* SiO2 film on the Si(001) substrate, O atom (bonded to 2 Si at 1.61 to 1.63 Å with an angle of 137°; 0.3 Å into the Si from the interface) in a stack: PBEsol ΔSCF on HSE06 geometries (remark: atoms' shifts narrowly missed their lab check; one small model of the interface; includes this model's interface dipole) O 1s core-level shift with respect to the mean binding energy in the a-SiO2 interior -0.99 eV, O 1s BE shift due to initial-state effects, relative to the average BE inside the a-SiO2 layer -0.05 eV, final-state contribution to the O 1s core-level shift relative to the mean line inside the amorphous SiO2 -0.94 eV
* a-InGaZnO (In:Ga:Zn = 10:1:1), O atom (of a hydroxyl; neighbours In at 2.07 Å (which has 6 O), In at 2.26 Å (6 O); H at 0.984 Å; 0.98 Å from the defect) at interstitial H (charge +1; as a hydroxyl; nearest metals Ga at 2.4 Å, In at 2.6 Å, In at 2.9 Å, In at 3.1 Å and In at 3.3 Å): HSE06 ΔSCF on r²SCAN geometries (remark: a learned potential made the glass; includes a lasting rearrangement of the glass; without the cell's charged background, about 0.2 eV higher per unit of positive charge) O 1s XPS binding energy shift vs. the mean over O atoms in the defect-free film 1.22 eV
* amorphous InGaZnO4 with a low mass density of 5.24 g cm⁻³, O atom (neighbours Zn at 1.92 Å (which has 4 O), Zn at 1.97 Å (4 O), Zn at 2.13 Å (4 O), In at 2.17 Å (6 O)), melt-quench model no. 5, without defects: LAK ΔSCF on r²SCAN geometries (remark: not checked against measurements; a learned potential made the glass) O 1s XPS binding energy shift vs. the mean over O atoms in the defect-free film -0.42 eV
* SiO2 on the {0001} faces of 4H-SiC (structural model 4), O atom (bonded to 2 Si at 1.64 to 1.67 Å with an angle of 136°; 1.0 Å into the amorphous SiO2 from the interface at the Si face (0001) of 4H-SiC) in a stack: PBEsol ΔSCF on HSE06 geometries (remark: atoms' shifts narrowly missed their lab check; one small model of the interface) O 1s core-level shift with respect to the mean binding energy in the a-SiO2 interior -0.76 eV, O 1s BE shift due to initial-state effects, relative to the average BE inside the a-SiO2 layer -0.06 eV, final-state contribution to the O 1s core-level shift relative to the mean line inside the amorphous SiO2 -0.70 eV
* a-InGaZnO (In:Ga:Zn = 3:1:1), O atom (neighbours Ga at 1.88 Å (which has 4 O), Zn at 2.04 Å (3 O), In at 2.12 Å (5 O), Zn at 2.15 Å (5 O); 2.56 Å from the defect) at an O vacancy (charge 0; the missing O was bonded to 2 In and 2 Zn; nearest metals In at 1.8 Å, Zn at 2.0 Å, Zn at 2.1 Å, In at 2.4 Å and Zn at 3.2 Å): LAK ΔSCF on r²SCAN geometries (remark: not checked against measurements; a learned potential made the glass) O 1s XPS binding energy shift vs. the mean over O atoms in the defect-free film 0.57 eV
* bare RuAl(110), O atom (bonded to 2 H, and to Ru of the surface) of intact adsorbed H2O, coverage 1.00 per nm²: PBEsol ΔSCF on r²SCAN+rVV10 geometries (remark: not checked against measurements) EB(O 1s) + Φ(adsorbate-free surface) − EB(O 1s of O bonded to 2 H in gas-phase H2O) -1.64 eV
* a-InGaZnO (In:Ga:Zn = 5:1:3), O atom (neighbours Ga at 1.84 Å (which has 4 O), Zn at 1.94 Å (4 O), In at 2.08 Å (5 O); 3.46 Å from the defect) at an O vacancy (charge +2; the missing O was bonded to 3 In and 1 Zn; nearest metals Zn at 2.1 Å, In at 2.5 Å, In at 2.8 Å, In at 2.9 Å and Zn at 3.2 Å): r²SCAN ΔSCF (remark: not checked against measurements; a learned potential made the glass; includes a lasting rearrangement of the glass; without the cell's charged background, about 0.2 eV higher per unit of positive charge) O 1s XPS binding energy shift vs. the mean over O atoms in the defect-free film 0.61 eV
* fluorinated (-111) surface of monoclinic HfO2 with 18.3 F atoms per nm², O atom (bonded to H and C; donating an H bond to F) of intact adsorbed acetylacetone (enol), surface coverage 0.76 nm⁻²: PBEsol ΔSCF on r²SCAN+rVV10 geometries (remark: not checked against measurements; the surface is metastable, as it has a lower form; a bond of the surface opens) core-level O 1s binding-energy shift (relative to O bonded to H and C in gaseous Hacac) 2.08 eV